Calculated properties

Q: What does r²SCAN+rVV10 give for the band of the Si-O stretch of OH bonded to Al and Si (one mode per cell) at the reacting site after the step O-SiMe3* + AlMe2(OiPr) → O-AlMe(OiPr)* + SiMe4 (earlier: SiMe3(NMe2) binds at O-H and loses NMe2 as HNMe2) on SiO2(101) (α-cristobalite, 4.9 single silanols/nm²) (in-plane cell area of 1.6 nm²) (remark: not checked against measurements; the product may have lower forms; less sure, as it couples to atoms that were held)?
A: The infrared band strength per cell for out-of-plane polarisation is 42 km/mol.